Computed values

With hybrid DFT (HSE06), we obtain for the (110) facet of monoclinic Pd7In3 (No. 12) (thickness t = 7.8 Å) an average DOS within approximately ±0.2 eV of the Fermi level of 0.303 states/eV per atom.

With DFT (r2SCAN), we obtain for the (100) facet of tetragonal ZrNbN (No. 129) (thickness t = 6.6 Å) an average DOS within approximately ±0.2 eV of the Fermi level of 0.681 states/eV per atom.

Calculations on the (11-20) facet of rhombohedral Ti2Mo3 (No. 166) (thickness t = 13.2 Å) with DFT (r2SCAN) yield an average DOS within approximately ±0.2 eV of the Fermi level of 0.976 states/eV per atom.

Calculations on the (001) facet of tetragonal NbCoSi (No. 129) (thickness t = 12.3 Å) with TM yield an average DOS within approximately ±0.2 eV of the Fermi level of 0.540 states/eV per atom.

Calculations on the (110) facet of cubic AuInSn (No. 216) (thickness t = 4.7 Å) with r²SCAN+SOC (remark: doubtful) yield an average DOS within approximately ±0.2 eV of the Fermi level of 0.548 states/eV per atom.

Calculations on the (11-20) facet of trigonal NiBiTe (No. 156) (thickness t = 4.0 Å) with hybrid DFT (HSE06) (remark: doubtful) yield an average DOS within approximately ±0.2 eV of the Fermi level of 0.551 states/eV per atom.

With HISS+SOC, we obtain for a slab cut parallel to the (100) plane of Ta2WMo6 (film thickness ~12 Å, plane indexed on the ordered lattice, Nb replacing the outermost Mo atoms) an average DOS within approximately ±0.2 eV of the Fermi level of 0.401 states/eV per atom.

Calculations on the (11-20) facet of hexagonal NbRuCo (No. 194) (thickness t = 8.4 Å) with hybrid DFT (HSE06) yield an average DOS within approximately ±0.2 eV of the Fermi level of 0.514 states/eV per atom.

Calculations on the (100) facet of tetragonal LaRu2Si2N (No. 139) (thickness t = 8.1 Å) with DFT (PBEsol) (remark: doubtful) yield an average DOS within approximately ±0.2 eV of the Fermi level of 0.551 states/eV per atom.

Calculations on a slab cut parallel to the (001) plane of La4GeSb (thickness ≈ 9 Å, indices referred to the ordered cell) with DFT (PBEsol) yield an average DOS within approximately ±0.2 eV of the Fermi level of 1.439 states/eV per atom.

Calculations on the (101) facet of tetragonal Co3PdNi2 (No. 123) (thickness t = 7.3 Å) with vdW-DF2 yield an average DOS within approximately ±0.2 eV of the Fermi level of 1.312 states/eV per atom, a spin polarisation near the Fermi level of -78.85 % and a largest single-site spin moment (m_max) of 1.919 μB.

With DFT (PBEsol), we obtain for the (0001) facet of rhombohedral Ta2Mo3 (No. 166) (thickness t = 4.6 Å) an average DOS within approximately ±0.2 eV of the Fermi level of 1.282 states/eV per atom.

Calculations on the (311) facet of fluorite-type PtIn2 (thickness t = 3.8 Å) with hybrid DFT (HSE06) yield an average DOS within approximately ±0.2 eV of the Fermi level of 0.689 states/eV per atom.

Calculations on a slab cut parallel to the (0001) plane of Fe2Co2Ge (film thickness ~12 Å, plane indexed on the ordered lattice, Ni replacing the outermost Fe atoms) with hybrid DFT (HSE06) (remark: doubtful: the cells may be in different spin or electronic states, so their differences needn't come from the stated change) yield an average DOS within approximately ±0.2 eV of the Fermi level of 0.210 states/eV per atom and a spin polarisation near the Fermi level of 5.16 %.

Calculations on cubic TaW (No. 227) with v2-sregTM yield an average DOS within approximately ±0.2 eV of the Fermi level of 0.735 states/eV per atom and a mean carrier speed at the Fermi energy of 6.580 10⁵ m/s.

With hybrid DFT (HSE06), we obtain for the (11-20) surface of BaZnAl2 (R-3m) (8.6 Å film) an average DOS within approximately ±0.2 eV of the Fermi level of 0.472 states/eV per atom.

With DFT (r2SCAN), we obtain for trigonal Mn2Ga2Se5 (No. 164) (remark: not the ground state) an average DOS within approximately ±0.2 eV of the Fermi level of 0.059 states/eV per atom and a largest single-site spin moment (m_max) of 4.524 μB.

Calculations on the (100) facet of tetragonal MgRu2Ge2 (No. 139) (thickness t = 8.4 Å) with r²SCAN+SOC yield an average DOS within approximately ±0.2 eV of the Fermi level of 0.478 states/eV per atom.

Calculations on FeCuO (P4/nmm) with MVS (remark: not the ground state) yield an average DOS within approximately ±0.2 eV of the Fermi level of 0.621 states/eV per atom, a spin polarisation near the Fermi level of -81.68 % and a largest single-site spin moment (m_max) of 3.685 μB.

Calculations on the (010) facet of monoclinic PtNi3 (No. 12) (thickness t = 6.5 Å) with DFT (PBEsol) yield an average DOS within approximately ±0.2 eV of the Fermi level of 1.623 states/eV per atom, a spin polarisation near the Fermi level of -72.07 % and a largest single-site spin moment (m_max) of 0.846 μB.

Calculations on the (100) surface of PtAu (Cmmm) (8.3 Å film) with DFT (r2SCAN) (remark: doubtful) yield an average DOS within approximately ±0.2 eV of the Fermi level of 0.865 states/eV per atom.

Calculations on the (10-10) facet of trigonal Ti5V7 (No. 164) (thickness t = 12.9 Å) with DFT (PBEsol) yield an average DOS within approximately ±0.2 eV of the Fermi level of 1.628 states/eV per atom.

With HLE17, we obtain for the (010) facet of monoclinic CaLaO4 (No. 8) (thickness t = 4.0 Å) an average DOS within approximately ±0.2 eV of the Fermi level of 1.281 states/eV per atom.

With vdW-DF-cx, we obtain for rhombohedral Ni3Ge2 (No. 166) an average DOS within approximately ±0.2 eV of the Fermi level of 0.579 states/eV per atom.